First-principles data

HISS run on 2H-WSe2 [P63/mmc], Ti on W's site, net spin 0 μB at charge 0 and 1 μB at charge -1 (remark: the spin is unsure; such values missed their lab check) finished: vertical emission energy for radiative capture of an electron by the defect in charge state 0 = 1.27 eV, optical ionization energy (vertical) for electron detrapping from charge -1 = 1.39 eV, vertical emission energy for radiative hole capture at charge state -1 = 0.14 eV, vertical optical ionization energy, hole to the valence band, initial charge state 0 = 0.26 eV
DD-r2SCAN run on Si2N2O [Cmc21, no. 36], Sc incorporated on the Si sublattice, M_tot = 1 μ_B at q = 0, M_tot = 0 μ_B at q = -1 (remark: such values missed their lab check) finished: vertical emission energy for radiative capture of an electron by the defect in charge state 0 = 5.03 eV, optical ionization energy (vertical) for electron detrapping from charge -1 = 7.39 eV, vertical emission energy for radiative hole capture at charge state -1 = 0.66 eV, vertical optical ionization energy, hole to the valence band, initial charge state 0 = 3.02 eV
DD-r2SCAN run on HfO2 [Pca21, no. 29], La incorporated on the Hf sublattice, M_tot = 3 μ_B at q = +2, M_tot = 2 μ_B at q = +1 (remark: the same atoms are lower as another defect; the spin is unsure; such values missed their lab check) finished: vertical emission energy for radiative capture of an electron by the defect in charge state +2 = 4.55 eV, vertical optical ionization energy, hole to the valence band, initial charge state +2 = 2.33 eV
HSE06 run on alpha-Al2O3 [R-3c], Re on Al's site, net spin 0 μB at charge +4 and 1 μB at charge +3 (remark: an unsure charge correction; such energies were too low in their lab check) finished: vertical emission energy for radiative capture of an electron by the defect in charge state +4 = 6.48 eV, vertical optical ionization energy, hole to the valence band, initial charge state +4 = 1.63 eV
DD-r2SCAN run on rutile SnO2 [P42/mnm, no. 136], Cd incorporated on the Sn sublattice, M_tot = 3 μ_B at q = +1, M_tot = 2 μ_B at q = 0, metastable state at q = 0 (remark: such values missed their lab check) finished: vertical emission energy for radiative capture of an electron by the defect in charge state +1 = 2.35 eV, optical ionization energy (vertical) for electron detrapping from charge 0 = 3.66 eV, vertical emission energy for radiative hole capture at charge state 0 = 0.33 eV, vertical optical ionization energy, hole to the valence band, initial charge state +1 = 1.64 eV
r2SCAN run on 4H-SiC [P63mc, no. 186], complex of Mg incorporated on the Si sublattice and Ti incorporated on the Si sublattice, kk configuration on Si sites, total magnetic moment 1 μ_B for q = -1 and 0 μ_B for q = -2 (remark: such energies were too low in their lab check) finished: vertical emission energy for radiative capture of an electron by the defect in charge state -1 = 1.46 eV, optical ionization energy (vertical) for electron detrapping from charge -2 = 2.01 eV, vertical emission energy for radiative hole capture at charge state -2 = 0.60 eV, vertical optical ionization energy, hole to the valence band, initial charge state -1 = 1.15 eV
DD-r2SCAN run on zircon (ZrSiO4), missing Zr atom, M_tot = 1 μ_B at q = -3, M_tot = 0 μ_B at q = -4 (remark: one charge is never the lowest (negative U); such values missed their lab check) finished: vertical emission energy for radiative capture of an electron by the defect in charge state -3 = 3.44 eV, optical ionization energy (vertical) for electron detrapping from charge -4 = 6.41 eV, vertical emission energy for radiative hole capture at charge state -4 = 1.27 eV, vertical optical ionization energy, hole to the valence band, initial charge state -3 = 4.24 eV
DD-r2SCAN run on hexagonal La2O3 [P-3m1, no. 164], C incorporated on the La sublattice, M_tot = 0 μ_B at q = +1, M_tot = 1 μ_B at q = 0 (remark: one charge is never the lowest (negative U); the host also self-traps holes; such values missed their lab check) finished: vertical emission energy for radiative hole capture at charge state 0 = 4.06 eV